Calculated properties

Q: What does rev-vdW-DF2//r2SCAN+rVV10 give for the etch step (*Ge)GeCl3 + H(g) → *Ge• + GeHCl3(g) (H• breaking the last Ge-Ge back bond; once the site has reacted with 2 Cl2) on Si₀.₅Ge₀.₅(100)-2×1 with one Cl saturating the dangling bond of each dimer atom (at a site with one Ge that starts bonded to Cl at 2.17, Cl at 2.17, Cl at 2.19 and Ge at 2.57 Å, whose 2.57 Å bond breaks, 1.22 nm² cell) (remark: r2SCAN+rVV10 missed its lab check on barriers; a lower path may exist; includes the strain of a crowded layer; may include the relief of strain in an etched pit; one random arrangement of the alloy; semilocal DFT tends to lower or remove radicals' barriers)?
A: The Ea,rev (from adsorbed products) is 3.25 eV.

Task: estimate the harmonic transition-state theory on optB88-vdW//rev-vdW-DF2 result for MoO₂I₂* → MoO₂I* + I* on Mo(321) precovered with 5.4 I/nm² (1.11 nm² cell) (remark: the same calculation in rev-vdW-DF2 missed its lab check on clean surfaces' barriers; the layer rearranges into a higher form than its reference, and a lower one may exist; the saddle has no imaginary mode on a rigid slab; may be too fast, as any rise to the separated fragments isn't counted).
Answer: log10 of the forward rate coefficient in s⁻¹ at 200 °C -2.3, log10 of the forward rate coefficient in s⁻¹ at 300 °C 0.4 and log10 of the forward rate coefficient in s⁻¹ at 400 °C 2.2

Task: estimate the optB88-vdW//rev-vdW-DF2 result for the reaction Ir(cod)(Cp)* → Ir(Cp)* + cod* on Ir(111) precovered with 5.6 CO per nm² (1.61 nm² cell, cod: 1,5-cyclooctadiene) (remark: the same calculation in rev-vdW-DF2 missed its lab check on clean surfaces' barriers; the barrier may be too high, as the path starts above the reactants' lowest state; DFT didn't follow the whole path).
Answer: activation barrier relative to the adsorbed reactant 2.04 eV and saddle-point energy with respect to the gaseous reactant 0.73 eV

Task: estimate the r2SCAN+rVV10 result for the band of the symmetric N-C stretch of CH3 bonded to N (3 modes per cell) at the reacting site after the step Mg-O-H* + Hf(NMe2)4 → Mg-O-Hf(NMe2)3* + HNMe2 (earlier: MgCp2 binds at O-H and loses Cp as CpH, then H2O replaces the grafted group's Cp with OH, releasing CpH) on α-cristobalite SiO2(101) with 4.9 single silanols per nm² (1.6 nm² cell) (remark: the product may have lower forms).
Answer: average length of the stretching bonds 1.456 Å, interatomic force constant along the bond axis, from the Cartesian Hessian 19.9 eV/Å² and portion of the band attributable to the stated motion 74 %

Task: estimate the HSE06 on r2SCAN geometries result for Sb interstitial in a-AlN (mean over cells' lowest sites) (remark: not checked against measurements; a learned potential made the glass).
Answer: (+3/+2) defect level above the top of the valence band 0.73 eV, (+2/+1) defect level above the top of the valence band 0.90 eV and (+1/-1) defect level above the top of the valence band 2.67 eV

Task: estimate the r²SCAN result for Zn-on-Hf substitutional defect near the amorphous HfO₂/amorphous InGa₃Zn₂O₈ heterointerface (0.9 Å into the amorphous HfO2 from interface 2, at a site bonded to 6 O, Fermi level at the VBM of amorphous InGa3Zn2O8, against hcp Zn and hcp Hf) (remark: one site in one model; not checked against measurements).
Answer: ΔEf, charge state 0 8.62 eV, ΔEf, charge state -1 9.40 eV and ΔEf, charge state -2 10.05 eV

Task: estimate the PBEsol with a finer k-mesh on r2SCAN+rVV10 geometries result for a short-circuited metal-insulator-metal stack of hexagonal wurtzite GaN(0001) with VO₂-terminated SrVO₃(001) on both sides (8 cation planes thick, cubic perovskite SrVO3 strained to fit the film, abrupt single-domain model) (remark: the same calculation in r2SCAN+rVV10 missed its lab check; an electrode reconstructed; sensitive to spin; a band edge is near the Fermi level in r2SCAN+rVV10, so carriers may spill into the film; includes any change in the interface's bonding).
Answer: change in the interfacial barrier EC − EF on ferroelectric switching (P away from minus toward the electrode) 1.46 eV

Q: What does HSE06 at r2SCAN's lattice give for the N–Si complex (N_C–Si_C) in C (Fd-3m, #227) (charge 0, Cs symmetry, atom: the defect's N, with 2 C and 1 Si as neighbours)?
A: The Einstein wavenumber ν̃_E in the stiffest direction with the remaining atoms held fixed is 1084 1/cm.

Task: estimate the r2SCAN+rVV10 result for the reaction Ge-Se + H2S → Ge-SH + H-Se of one molecule with one Ge-Se bond in a-GeSe₂ (at one 2.39 Å bond picked as typical, with the attacked Ge bonded to 4 Se, and the leaving Se to 2 Ge at an angle of 80° to the bond, at the transition state) (remark: a learned potential made the glass).
Answer: imaginary frequency (rest of the glass fixed) 87 1/cm, separation between the Ge under attack and the departing Se 2.99 Å, Ge···S separation of the attacked centre and the guest molecule's S 2.40 Å, distance of the transferred hydrogen atom from the molecule's sulfur atom 1.40 Å and distance between the leaving Se and the transferred H 2.21 Å

Q: What does r2SCAN molecular dynamics give for the recoil ejection of Hf from the surface of non-crystalline HfO₂ bearing 6.7 OH nm⁻², then with Cl in place of OH at 1.7 nm⁻² (kick along the outward normal to the Hf atom, which has 6 Hf-O and 1 Hf-Cl bonds to the surface and lies 3.57 Å below the highest atom, 1.19 nm² cell at 0 K, one trajectory after a recoil of 12.68 eV, the departing fragment being the kicked atoms with any ligands that hung on them, less any that have broken away) (remark: may be off, as the trajectory didn't conserve energy well; a learned potential made the glass)?
A: The local magnetic moment of the ejected fragment (atomic spheres) at 14.8 fs is 0.00 μ_B, the local magnetic moment of the ejected fragment (atomic spheres) at 31.3 fs is 0.00 μ_B, the local magnetic moment of the ejected fragment (atomic spheres) at 53.8 fs is 0.00 μ_B, the local magnetic moment of the ejected fragment (atomic spheres) at 89.8 fs is 0.00 μ_B, the local magnetic moment of the ejected fragment (atomic spheres) at 151.3 fs is 0.00 μ_B and the local magnetic moment of the ejected fragment (atomic spheres) at 238.3 fs is 0.00 μ_B.

Task: estimate the finite-field PBEsol result for those unreacted O-H bonds that were held in place (13 per cell) around the step O-H* + (O)2MoF4* → (O)3MoF3* + HF (earlier: MoF6 binds at O-H and loses F as HF, then the grafted group loses F as HF to another O-H) on hydroxylated α-Al₂O₃(0001) (15.3 bridging OH/nm²) (1.4 nm² cell) (remark: not checked against measurements; each bond is taken as a local mode).
Answer: pre-reaction IR intensity summed over their stretching modes, with the field perpendicular to the surface 154 km/mol

Q: What does G0W0@ωB97X-D3(BJ)//ωB97X-D3(BJ) give for gaseous MoCl2(NCMe) (name: (acetonitrile)dichloromolybdenum) (remark: not checked against measurements)?
A: The negative of the energy of occupied level 13 relative to vacuum, counted from the highest, degenerate levels grouped is 16.0 eV, the negative of the energy of occupied level 14 relative to vacuum, counted from the highest, degenerate levels grouped is 17.7 eV, the negative of the energy of occupied level 15 relative to vacuum, counted from the highest, degenerate levels grouped is 24.5 eV, the negative of the energy of occupied level 16 relative to vacuum, counted from the highest, degenerate levels grouped is 24.5 eV and the negative of the energy of occupied level 17 relative to vacuum, counted from the highest, degenerate levels grouped is 28.4 eV.

Task: estimate the HSE result for the Sc–Sr complex (Sc_Hf–Sr_Hf) in Hf1 O4 Zr1 (Pc, #7) (polar orthorhombic phase, Hf and Zr in alternate (001) planes, charge 0, spin 1/2, about C1 symmetry, nucleus: Zr with 7 O at 2.01 to 2.29 Å, 4.04 Å from the atom with the most spin) (remark: a lower, rearranged state exists; the isotropic part is numerically unsure by about 3 MHz; the isotropic part lacks core polarization).
Answer: ⁹¹Zr hyperfine interaction tensor eigenvalue closest to zero -13.7 MHz, intermediate-magnitude principal value of the ⁹¹Zr hyperfine tensor -13.9 MHz and ⁹¹Zr hyperfine interaction tensor eigenvalue of greatest magnitude -29.6 MHz

Q: What does r²SCAN give for an O atom (bonded to 3 In and 1 Ga; 3.79 Å from the defect) at interstitial H (charge -1; as a hydroxyl; nearest metals In at 2.5 Å, In at 2.7 Å, In at 2.7 Å, In at 2.7 Å and In at 2.8 Å) in amorphous InGaO_x (In/Ga = 2/1) (remark: such values missed their lab check; a learned potential made the glass; metals trap two of the electrons, and in HSE06 such forms are almost never as stable as charge +1; includes a lasting rearrangement of the glass)?
A: The ¹⁷O quadrupole coupling C_Q (eQV_zz/h) is -2.52 MHz and the quadrupolar asymmetry is 0.81.

Task: estimate the RPBE//r2SCAN+rVV10 result for the reaction SiH2Cl* → SiH2* + Cl* (decomposition of an adsorbed fragment; the group's Cl moves to a surface Ge atom that is three or more bonds from its site, and its Si atom bonds to a surface Ge atom that is two bonds from its site) at the two atoms of one dimer (Ge-SiH2Cl and Sn-Cl) on otherwise clean Ge(001)-2×1 (2.56 nm² cell) (remark: not checked against measurements; the reference surface relaxed to a lower form).
Answer: reaction energy for forming the product at the most favorable site found 0.19 eV

Task: estimate the DD-r2SCAN result for the vacancy–F complex (V_Si–Fᵢ) in 4H-SiC (P6₃mc, #186) (in its lowest form at each charge) (remark: the spin is unsure; its two charges lie on unlike sites or axes; not checked against measurements).
Answer: (-1/-2) defect level above the top of the valence band 2.75 eV, pressure coefficient of ε(-1/-2) − EV 11 meV/GPa and d[EC − ε(-1/-2)]/dP -8 meV/GPa

Q: What does GGA-PBEsol give for C diffusion along the Σ7 (111) twist grain boundary in fcc Cu (remark: the same calculation in r2SCAN missed its lab check)?
A: The relative stability of substitutional C (energy above the lowest-energy C state there) is 0.88 eV and the relative energy of interstitial C, referenced to the most stable C state there is 0.00 eV.

Q: What does rev-vdW-DF2 give for the reaction Pt(CH3)3(Cp)* → Pt(cyclo[CCHCHCHCH])(CH3)3* + H* on Pt(111) (remark: the barrier may be too low, as DFT didn't follow the whole path)?
A: The dTS(C-H), breaking bond is 1.51 Å, the rigid-slab imaginary frequency at the first-order saddle point, given as a positive number is 786 1/cm, the q_Bader(ads) at the TS is 0.29 e and the ΔZPE‡ (forward) is -0.14 eV.

Q: What does rev-vdW-DF2//r2SCAN+rVV10 give for the ligand transfer Cl* + Sn(acac)2 → acac* + SnCl(acac), which hands acac to a top La atom (originally bonded to 8 Cl) on LaCl₃(10-10) slab (1.96 nm² cell) (remark: not checked against measurements)?
A: The reactant adsorption energy before reaction (negative means binding) is -1.12 eV, the E_rxn, isolated reactants to isolated products is -0.71 eV, the E(adsorbed products) − E(separated reactants) is -1.50 eV and the product desorption energy is 0.80 eV.

Task: estimate the GGA-PBEsol result for the band of the wag of CH2 bonded to C and Zn (mixed with the rock of CH3 bonded to C; one mode per cell) at the reacting site after the step O-H* + ZnEt2 → O-ZnEt* + C2H6 on amorphous InGaZnO4 with 6.9 OH per nm² (1.2 nm² cell) (remark: such values missed their lab check in r2SCAN+rVV10; one small patch, and a learned potential made the glass; the product may have lower forms).
Answer: band position (harmonic approximation) 1142 1/cm

Q: What does PBEsol on r2SCAN geometries give for one impact of a neutral 5 eV Cl atom on F-terminated Si(100)-(2×1) (one F per dimer atom) (incident along the normal, aimed at a point 0.1 Å from the highest Si atom, on a line that passes 0.59 Å from F 1.5 Å above the top and 0.10 Å from Si at the top, slab at 0 K, at the moment of the greatest force on the projectile) (remark: not checked against measurements; one trajectory, not a mean)?
A: The potential energy relative to the slab at rest and the projectile at infinity is 1.46 eV.

Task: estimate the DD-r2SCAN result for the Ga–N complex (Ga_Ge–N_Ge) in diamond-cubic Ge (in its lowest form at each charge).
Answer: relaxation volume (charge state -1, electron reservoir at the VBM) -21.8 Å^3, defect relaxation volume in charge state -1 at EF = E_CBM -29.6 Å^3, formation energy shift per percent of tensile biaxial (001) strain, q = -1, at EF = EV 131 meV/%, rate of change of the formation energy with uniaxial-stress tensile strain along [110], q = -1, Fermi energy at the valence band edge, lowest value over orientations 55 meV/% and upper limit over orientations of the formation energy vs. tensile strain slope, uniaxial stress along [110], charge -1, Fermi energy at the valence band edge 73 meV/%

Task: estimate the HSE result for a Nb-for-Ga substitution in luzonite-type Ga₃AlAs₄ (an ordered alloy).
Answer: zero-phonon line for electron capture in charge state +1 1.26 eV, structural relaxation energy after a defect of charge +1 captures an electron 0.12 eV, average vibrational quantum for electron capture by a centre of charge +1 30 meV, lower limit of the Huang-Rhys parameter for electron capture at q = +1 4.0, classical ΔEb for nonradiative electron capture at charge +1 2.67 eV and peak photon energy emitted if electron capture by the +1 charge state is radiative 1.14 eV

Task: estimate the RPBE//rev-vdW-DF2 result for the reaction Ru(Me-amd)2(CO)2* → Ru(Me-amd)2(CO)* + CO* on Al-terminated RuAl(100) precovered with 1.9 Me-amd per nm² (1.61 nm² cell, Me-amd: N,N'-dimethylacetamidinate) (remark: DFT didn't follow the whole path).
Answer: change in apparent activation energy relative to the clean surface, both measured from the gas phase 1.70 eV